Formula	System	Functional	Remark	C_Q(⁶⁷Zn) [MHz]	Asymmetry ηQ of the quadrupole coupling tensor
InGaZnO4 in the amorphous phase	Zn atom (bonded to 4 O; 3.13 Å from the defect) at an O vacancy (charge +2; the missing O was bonded to 2 Ga and 1 Zn; nearest metals Ga at 1.6 Å, Zn at 1.9 Å, Zn at 2.5 Å, Ga at 2.8 Å and Zn at 3.1 Å)	DFT (r2SCAN)	such values missed their lab check; a learned potential made the glass; includes a lasting rearrangement of the glass	-9.0	0.16